Computed values

At the DFT-r2SCAN level, the (331) surface of NbCoCuIn [F-43m] shows a surface energy of 1.87 J/m2. At the DFT-HSE06 level, monoclinic Ag2GeBr4 [Cm] shows a complexity factor of the holes in HSE06 of 1.1, a hole mass in HSE06, in the lightest direction of 0.22 mₑ, a hole mass in HSE06, in the heaviest direction of 0.79 mₑ, a least vertical distance from the holes' band to the next, near its edge, in HSE06 of 0.46 eV, an assured complexity factor of the holes in HSE06 of 1.1 and an assured density-of-states mass of the holes in HSE06 of 0.33 mₑ. According to r2SCAN+rVV10, LaSi2 [P6/mmm] has a magnetic moment of 0.00 μB/atom. According to r2SCAN+rVV10, hexagonal K3Zn6N5 [P6_3/mmc] has a magnetic moment of 0.00 μB/atom. According to r2SCAN+rVV10, monoclinic KAgTeS3 [P2_1/c] has a formation energy of -0.49 eV/atom. At the DFT-r2SCAN level, the (100) surface of pyrite-type OsS2 [Pa-3] shows an ionization potential of 5.07 eV. According to DFT-r2SCAN, a neutral vacancy on the oxygen sublattice (VO) in orthorhombic strontium pyroniobate [Cmc2_1] has a change of the net moment by a vacancy of 0.77 μB. According to r2SCAN+rVV10, tetragonal K2CdGeSe4 [I-42m] has a shear modulus of 15 GPa and a Young's modulus of 39 GPa. According to DFT-HSE06, cubic Lu3Cu3Sb4 [I-43d] has a theoretical least direct gap of 0.79 eV and a theoretical band gap with spin-orbit coupling of 0.59 eV. At the DFT-r2SCAN level, a (13-1)-oriented surface of monoclinic Ti2Ge3Si [C2] shows a surface energy of 1.45 J/m2. According to r2SCAN+rVV10, orthorhombic RbAsSeS5 [Pmn2_1] (non-spin-polarized) has a volume of 28.3 Å³/atom. At the DFT-r2SCAN level, rhombohedral Mg2Cu3Ga [R-3m] shows a volume of 14.6 Å³/atom.